Simulation summary

| crystal | case | theory | remark | isotropic ¹¹⁵In hyperfine coupling [MHz] | principal ¹¹⁵In hyperfine value (smallest in size) [MHz] | principal ¹¹⁵In hyperfine value (middle in size) [MHz] | principal ¹¹⁵In hyperfine value (largest in size) [MHz] |
|---|---|---|---|---|---|---|---|
| amorphous phase of In-Ga-Zn-O with 3:2:1 cation stoichiometry | In atom (neighbours O at 2.05, 2.05, 2.10, 2.10 and 2.50 Å; nearest metal Ga at 3.00 Å; 3.97 Å from the defect) at an O vacancy (charge +1; the missing O was bonded to 3 In and 1 Ga; nearest metals Ga at 1.5 Å, In at 1.9 Å, In at 2.3 Å, In at 2.9 Å and Ga at 3.7 Å) | LAK on r2SCAN geometries | not checked against measurements; a learned potential made the glass; the isotropic part lacks core polarization; this form is never the stable one in HSE06 | 84.0 | 79.0 | 80.0 | 92.0 |
| non-crystalline InGaZnO4 | In atom (neighbours O at 2.10, 2.10, 2.16, 2.17, 2.21 and 2.45 Å; nearest metal Ga at 3.06 Å; 5.3 Å from the defect) at an O vacancy holding one H (charge 0; as H on metal; the missing O was bonded to 2 In, 1 Ga and 1 Zn; nearest metals In at 1.9 Å, In at 2.1 Å, Zn at 2.2 Å, Ga at 3.3 Å and Ga at 3.4 Å) | HSE06 on r2SCAN geometries | not checked against measurements; a learned potential made the glass; it may ionize in a larger cell; this method's Ga and In couplings were 30 to 70% too small in two measured radicals; the isotropic part lacks core polarization; this form is never the stable one in HSE06 | 110 | 108 | 108 | 113 |
| non-crystalline In2O3 | In atom (neighbours O at 2.04, 2.14, 2.15 and 2.16 Å; nearest metal In at 3.21 Å; 2.18 Å from the defect) at an O vacancy (charge +1; the missing O was bonded to 4 In; nearest metals In at 2.0 Å, In at 2.2 Å, In at 2.3 Å, In at 2.7 Å and In at 3.4 Å) | DFT-r2SCAN | not checked against measurements; a learned potential made the glass; it may ionize in a larger cell; this method's Ga and In couplings were 30 to 70% too small in two measured radicals; the isotropic part lacks core polarization; this form is never the stable one in HSE06 | 861 | 827 | 831 | 924 |
| amorphous In-Ga oxide (In:Ga = 2:1) | In atom (neighbours O at 2.09, 2.09, 2.13, 2.20, 2.37 and 2.38 Å; nearest metal Ga at 3.25 Å; 2.84 Å from the defect) at interstitial H (charge 0; as H on metal; nearest metals In at 2.1 Å, Ga at 2.7 Å, In at 2.8 Å, In at 3.2 Å and Ga at 3.2 Å) | HSE06 on r2SCAN geometries | a learned potential made the glass; the structure isn't a minimum in HSE06; this method's Ga and In couplings were 30 to 70% too small in two measured radicals; the isotropic part lacks core polarization; this form is never the stable one in HSE06 | -43.9 | -38.1 | -46.4 | -47.3 |
| amorphous phase of In-Ga-Zn-O with 2:1:1 cation stoichiometry | In atom (neighbours O at 2.06, 2.13, 2.14, 2.19 and 2.24 Å; nearest metal Zn at 2.99 Å; 4.34 Å from the defect) at an O vacancy holding two H (charge +1; as two H on metals; the missing O was bonded to 1 In, 1 Ga and 2 Zn; nearest metals In at 1.8 Å, Zn at 2.2 Å, Zn at 2.2 Å, Ga at 2.3 Å and Zn at 3.5 Å) | LAK on r2SCAN geometries | a learned potential made the glass; the structure isn't a minimum in HSE06; the isotropic part lacks core polarization; this form is never the stable one in HSE06 | -36.2 | -34.8 | -36.6 | -37.2 |
| amorphous InZnO_x (In/Zn = 2/1) | In atom (neighbours O at 2.09, 2.11, 2.16, 2.20 and 2.25 Å; nearest metal In at 3.20 Å; 3.62 Å from the defect) at an O vacancy holding one H (charge 0; as H on metal; the missing O was bonded to 3 In; nearest metals In at 2.0 Å, In at 2.0 Å, In at 2.7 Å, In at 3.4 Å and In at 3.5 Å) | DFT-r2SCAN | not checked against measurements; a learned potential made the glass; it may ionize in a larger cell; this method's Ga and In couplings were 30 to 70% too small in two measured radicals; the isotropic part lacks core polarization; this form is never the stable one in HSE06 | 57.8 | 56.0 | 56.4 | 61.0 |
| amorphous In-Ga-Zn oxide (In:Ga:Zn = 4:2:3) | In atom (neighbours O at 2.07, 2.09, 2.11 and 2.18 Å; nearest metal Zn at 3.25 Å; 2.33 Å from the defect) at an O vacancy (charge +1; the missing O was bonded to 1 In, 1 Ga and 1 Zn; nearest metals Ga at 1.7 Å, In at 2.3 Å, Zn at 2.4 Å, In at 2.9 Å and Zn at 3.2 Å) | DFT-r2SCAN | not checked against measurements; a learned potential made the glass; it may ionize in a larger cell; this method's Ga and In couplings were 30 to 70% too small in two measured radicals; the isotropic part lacks core polarization; this form is never the stable one in HSE06 | 300 | 287 | 288 | 326 |
| amorphous InGaO_x (In/Ga = 1/2) | In atom (neighbours O at 2.12, 2.16, 2.16, 2.17, 2.24 and 2.29 Å; nearest metal Ga at 3.16 Å; 5.08 Å from the defect) at an O vacancy (charge +1; the missing O was bonded to 2 In and 2 Ga; nearest metals Ga at 1.7 Å, In at 2.0 Å, In at 2.4 Å, Ga at 2.5 Å and Ga at 3.4 Å) | LAK on r2SCAN geometries | not checked against measurements; a learned potential made the glass; the isotropic part lacks core polarization; this form is never the stable one in HSE06 | 72.2 | 69.5 | 69.8 | 77.2 |